Simulation summary

## monoclinic hafnia, niobium–lutetium defect pair (Nb_{Hf}–Lu_{Hf}), charge +1, spin 1/2, about C1 symmetry, nucleus: Nb with 7 O at 1.89 to 2.25 Å, part of the defect, 3.7 Å from the atom with the most spin
PBEsol on HSE06 geometries results
remark: not checked against measurements; the sign means little, as η is near 1
⁹³Nb NQCC: -66.0 MHz

## α-cristobalite SiO2(101) with 4.9 single silanols per nm², band of the C-H stretch of CH bonded to two C and Ru (4 modes per cell) at the reacting site before the step O-Ru(EtCp)* + N2H4 → O-Ru(NHNH2)* + EtCpH (earlier: Ru(EtCp)(dmpd) binds at O-H and loses dmpd as Hdmpd; dmpd = 2,4-dimethylpentadienyl), 1.6 nm² cell
DFT (PBEsol) results
remark: another conformer than in r2SCAN+rVV10
mean length of the bonds involved in the stretch: 1.092 angstrom